Computed values

According to r2SCAN + transition-state theory, interstitial H in amorphous In-Ga oxide (In:Ga = 1:5) (180-atom sample no. 8) (remark: a learned potential made the glass; the activation energy is too high, to judge by measurements) has a log10 D (cm²/s) at 100 °C, q = +1 of -18.6, a log10 D (cm²/s) at 200 °C, q = +1 of -14.9, a log10 D (cm²/s) at 300 °C, q = +1 of -12.4 and a log10 D (cm²/s) at 400 °C, q = +1 of -10.8. According to r2SCAN + transition-state theory, H_i defect in amorphous In-Ga-Zn oxide, cation ratio In:Ga:Zn = 1:1:2 (162-atom supercell, sample 8) (remark: a learned potential made the glass; the activation energy is too high, to judge by measurements) has a log10 defect diffusivity (cm²/s), 100 °C, E_F at conduction band minimum, trapping at q = -1 of -16.3, a log10 defect diffusivity (cm²/s), 200 °C, E_F at conduction band minimum, trapping at q = -1 of -13.2, a log10 defect diffusivity (cm²/s), 300 °C, E_F at conduction band minimum, trapping at q = -1 of -11.2 and a log10 defect diffusivity (cm²/s), 400 °C, E_F at conduction band minimum, trapping at q = -1 of -9.8. At the r2SCAN + transition-state theory level, missing oxygen atom in amorphous In-Ga-Zn oxide with In, Ga and Zn in the atomic ratio 5:1:3 (168-atom supercell, sample 4) (remark: a learned potential made the glass; not checked against measurements; corrected for the glass's own relaxation) shows a log10 D (cm²/s) at 100 °C, q = +2 of -24.4, a log10 D (cm²/s) at 200 °C, q = +2 of -19.5, a log10 D (cm²/s) at 300 °C, q = +2 of -16.3 and a log10 D (cm²/s) at 400 °C, q = +2 of -14.1. At the DD-PBE0 + transition-state theory with r2SCAN prefactors level, interstitial H in amorphous Ga2O3 (180-atom sample no. 6) (remark: a learned potential made the glass; the activation energy is too high, to judge by measurements) shows a log10 D (cm²/s) at 100 °C, q = +1 of -24.2, a log10 D (cm²/s) at 200 °C, q = +1 of -19.4, a log10 D (cm²/s) at 300 °C, q = +1 of -16.3 and a log10 D (cm²/s) at 400 °C, q = +1 of -14.2.